DFT results

* MoZr gate electrode on a-SiO$_{2}$: r2SCAN (remark: a learned potential made the glass) rigid work of separation 2.133 J/m²
* Mo$_{3}$Co gate electrode on a-SiO$_{2}$: r2SCAN (remark: a learned potential made the glass) rigid work of separation 1.648 J/m²
* Os3V on amorphous SiO2: r2SCAN (remark: a learned potential made the glass) rigid work of separation 1.312 J/m²
* MoRu gate electrode on a-SiO$_{2}$: r2SCAN (remark: a learned potential made the glass) rigid work of separation 1.322 J/m²
* NbSc gate electrode on a-SiO$_{2}$: r2SCAN (remark: a learned potential made the glass; the effective work function missed its lab check) rigid work of separation 3.149 J/m²
* Ti$_{3}$Ca gate electrode on a-SiO$_{2}$: r2SCAN (remark: a learned potential made the glass; the effective work function missed its lab check) rigid work of separation 2.371 J/m²